First-principles data

* (110)-oriented VHf2C3 surface (I4/mmm), 4.5 Å film: rev-vdW-DF2 mean density of states in a window of roughly ±0.2 eV centred on E_F 0.376 states/eV per atom
* HgZnTe2 (Pna21), (100) surface, 11.5 Å film: HSE06 average distance from each atom to its closest neighbor 2.661 angstrom, z_max − z_min of the slab's atomic positions 9.608 angstrom, minimum atomic pair distance r_min 2.547 angstrom
* (110)-oriented AlCu2Ta surface (P4mm), 4.0 Å film: HSE06 mean density of states in a window of roughly ±0.2 eV centred on E_F 0.516 states/eV per atom
* (11-20)-oriented VCrCsCl6 surface (P312), 9.3 Å film: PBEsol total magnetic moment per atom 0.67 μB per atom
* Fe2Co (P-6m2): r²SCAN (remark: doubtful: a missing or small moment may come from starting with too little spin, or none) mean density of states in a window of roughly ±0.2 eV centred on E_F 1.452 states/eV per atom
* Sn4Ge11Si (P3m1), Bi substitutional on Sn (Bi_Sn) (site 3 of 4), 1 in 12: r²SCAN a-axis length 4.159 angstrom, c 27.59 angstrom, average of the 4 shortest interatomic distances from the doping site 2.739 angstrom, relative change in volume per atom 0.896 %
* (10-10)-oriented Al2Ga3Y surface (P-3m1), 3.9 Å film: LDA electron work function 4.47 eV
* Ga3In4BP8 (P2), neutral In vacancy (V_In) (site 2 of 4), 32-atom cell: r²SCAN+D3(BJ)-ATM (remark: doubtful: the moment doesn't fit the electron count, so bands are partly filled on this k-mesh) theoretical energy separation between the highest filled and lowest empty states 0.000 eV
* AlScY6N8 (P2/m), neutral Sc-on-Y antisite (Sc_Y) (site 1 of 4), 32-atom cell: r²SCAN theoretical max. energy gap near E_F 0.709 eV, theoretical energy separation between the highest filled and lowest empty states 0.709 eV
* Hg5Mg2Te7 (Cm): r²SCAN a-axis length 8.024 angstrom, b-axis lattice constant 4.632 angstrom, c 26.51 angstrom
* Cs2TeI4 (I4/mmm): HSE06 theoretical direct band gap 2.521 eV, orientationally averaged effective hole mass (harmonic average) 4.829 m_0
* (101)-oriented Mo2WTa3 surface (P4/mmm), 12.1 Å film: HSE06 mean density of states in a window of roughly ±0.2 eV centred on E_F 0.695 states/eV per atom